PW91 run on wurtzite ZnO(10-10) slab (space group P63mc, no. 186), t_film = 11.2 Å (remark: doubtful: it includes the strain energy of another functional's geometry) finished: surface energy σ = 0.9 J/m²
PBEsol run on RuNiCo2Si8 (space group Pmm2, no. 25) finished: electronic density of states near the Fermi level (within about 0.4 eV) = 0.368 states/eV per atom